Crystal  Space group  Case  Theory  Remark  Result
trigonal La2Au6Al  P-3m1  -  MACE-MPA-0 (machine-learned potential)  -  elastic constant C44 20.17 GPa; Poisson's ratio (Hill average) 0.414; longitudinal speed of sound in a polycrystal 2.857 km/s; transverse speed of sound in a polycrystal 1.095 km/s; elastic Debye temperature 131.5 K
UNi4Al  F-43m  -  HSE  -  energy of formation -0.26 eV/atom
trigonal NbW3SSe7  P3m1  at 1.5 gigapascals  r²SCAN+D3(BJ)  -  density of states within about 0.4 eV of the Fermi level 0.215 states/eV per atom
orthorhombic Al6AsSb5  Pmm2  -  GGA-PBEsol  -  energy of formation -0.15 eV/atom
cubic ThRhAs  F-43m  -  M06-HF  -  calculated band gap 5.34 eV
Fe4Pt4Ni  I4/mmm  at 8 GPa  HSE  -  density of states within about 0.2 eV of the Fermi level 0.409 states/eV per atom; spin polarisation near the Fermi level -44.74 %; largest spin moment on one atom 3.434 μB
monoclinic Pt2Co2GeSi3  Pm  -  PBEsol+SOC  -  calculated band gap 0.00 eV
MnNiSb2  P-3m1  -  HSE  not the ground state  bulk modulus 77 GPa
Ta4Rh  I4/m  -  BEEF-vdW  -  volume 17.4 Å³/atom
Li4MgP2  R-3m  -  r²SCAN  -  hole mass (harmonic mean over directions) 0.795 m_e
rhombohedral MgTi2C  R-3m  -  GGA-PBEsol  without LO-TO splitting  top optical phonon 655 cm-1
hexagonal ScSb  P63/mmc  starting model isostructural with NiAs  GGA-PBEsol  -  longitudinal speed of sound in a polycrystal 4.749 km/s; transverse speed of sound in a polycrystal 2.687 km/s; elastic Debye temperature 304.0 K
GeW4Se10  P-3m1  -  rev-vdW-DF2  -  volume 21.0 Å³/atom
MgSiCl6  R-3  -  GGA-PBEsol  -  volume 20.7 Å³/atom
MgAl2O4 spinel  -  ε_biax = -0.5% in the (110) plane  SCAN  doubtful  hole mass (harmonic mean over directions) 2.337 m_e
tetragonal NiCo6Ag  P4/mmm  at 9 gigapascals  r²SCAN  -  calculated band gap 0.00 eV